amorphous InGaZnO4 (cooled at 3 K/ps), O atom (bonded to 1 Ga and 2 Zn at 1.82 to 1.94 Å), defect-free, quenched sample 7 by r2SCAN with semicore states (remark: such values missed their lab check; a learned potential made the glass) → oxygen-17 quadrupolar coupling C_Q 5.34 MHz
non-crystalline In–Ga–Zn oxide with [In]:[Ga]:[Zn] = 4:2:3, O atom (bonded to 2 In and 2 Zn at 2.02 to 2.12 Å), undefected host, quenched structure no. 1 by HSE06 on r2SCAN geometries (remark: such values missed their lab check; a learned potential made the glass) → oxygen-17 quadrupolar coupling C_Q 2.45 MHz